DFT results

PBE0 predicts that Li2PbSnS2Se2 [C2, #5] has a computed largest Eg near the Fermi energy of 3.237 eV and a computed occupied-unoccupied gap of 3.237 eV.

r2SCAN gives BaSrAg8Zn2 [P-6m2, #187] a bulk modulus B0 of 66 GPa.